{"compound": "HfO2 on In2O3 (both amorphous)", "system": "O atom (bonded to 1 H at 1.02 Å and 3 In at 2.17 to 2.26 Å; bonded to the added H; 3.4 Å into the amorphous In2O3 from the interface) at an O vacancy with added 2 H (charge +4; 5.2 Å into the amorphous In2O3 from the interface) in a stack", "method": "HSE06", "remark": "one small model of the interface; includes a wider rearrangement of the stack; an unsure alignment; the passivant doesn't stay bonded at the defect", "intrinsic-atomic-orbital (IAO) charge of O (ground state) [e]": -0.75}
{"compound": "amorphous Al2O3 on amorphous InGa3Zn2O8", "system": "O atom (bonded to 1 Al at 1.81 Å, 1 Ga at 1.82 Å and 1 In at 2.24 Å; 1.9 Å from the defect's centre; 0.6 Å into the amorphous InGa3Zn2O8 from the interface) at an O vacancy (charge +2; 0.2 Å into the amorphous InGa3Zn2O8 from the interface) in a stack", "method": "HSE06", "remark": "one small model of the interface; includes a wider rearrangement of the stack", "intrinsic-atomic-orbital (IAO) charge of O (ground state) [e]": -0.83}
{"compound": "orthorhombic Hf0.5Zr0.5O2(100)/amorphous SiO2 stack", "system": "O atom (bonded to 1 Si at 1.64 Å, 1 Hf at 2.16 Å and 1 Zr at 2.21 Å; 3.0 Å from the defect's centre; 0.1 Å into the orthorhombic Hf0.5Zr0.5O2 from the interface) at an O vacancy with added H (charge +1; 0.8 Å into the orthorhombic Hf0.5Zr0.5O2 from the interface) in a stack", "method": "HSE06", "remark": "one small model of the interface; the alloy is an ordered stand-in", "intrinsic-atomic-orbital (IAO) charge of O (ground state) [e]": -0.85}